First-principles data

Within HSE06+D3, XeF4 [I4/m] (at 8 GPa) is found to have a mean atomic volume of 12.8 Å³ per atom. Within SOGGA, Y4P3Bi [Pm-3m] (under 2 GPa) is found to have a reflectance at 589 nm of 37.97 %, a real refractive index (589 nm) of 3.084, an extinction coefficient at 589 nm of 1.791, a real refractive index (193 nm) of 1.696 and an extinction coefficient at 193 nm of 2.090.